Simulation summary

formula & space group & system & functional & result & experiment \\
\hline
3C-silicon carbide & - & - & DFT (PBE) & isotropic shear modulus μ (Hill approximation) 184.9 GPa; polycrystalline Young's modulus (Hill) 430.5 GPa; c$_{11}$ 383.0 GPa; c$_{12}$ 128.9 GPa; c$_{44}$ 237.8 GPa & shear modulus = 191 GPa (β), Young's modulus = 440 GPa (polycrystal, CVD, over 99.99% dense), C11 = 395 GPa (3C, single crystal), C12 = 142 GPa (β, single crystal, 298 K), C44 = 251 GPa (3C, Brillouin spectroscopy) \\
Pd1 Pt1 Si2 & P2$_{1}$/m, No. 11 & - & SevenNet-l3i5 (machine-learned potential) & isotropic shear modulus μ (Hill approximation) 34.16 GPa; polycrystalline Young's modulus (Hill) 95.09 GPa & - \\
Al8 Ga1 In1 P10 & Cm, No. 8 & - & PET-MAD-S 1.6 (machine-learned potential) & isotropic shear modulus μ (Hill approximation) 45.42 GPa; polycrystalline Young's modulus (Hill) 114.1 GPa; Poisson's ratio (Hill) 0.256; calculated Vickers hardness (empirical relation) 6.859 GPa; longitudinal wave velocity of the polycrystalline aggregate 7.020 km/s; transverse sound velocity v$_{t}$ of the polycrystalline aggregate 4.019 km/s & - \\
Al3 P1 Sb2 & P3m1, No. 156 & lattice parameters set to Al$_{3}$AsSb$_{2}$ values & PET-OMat-S (machine-learned potential) & isotropic shear modulus μ (Hill approximation) 29.63 GPa; polycrystalline Young's modulus (Hill) 73.54 GPa; c$_{11}$ 88.37 GPa; c$_{12}$ 30.09 GPa; c$_{13}$ 21.28 GPa; c$_{33}$ 104.0 GPa & - \\